Calculated properties

When ordered Sr1.5Ca1.5Zn (P2/m) is calculated with GGA-PBEsol, the volume is 35.5 Å³ per atom.
We ran r²SCAN on In4B2Sb3As3 (P-4m2) and found that its volume is 25.8 Å³ per atom.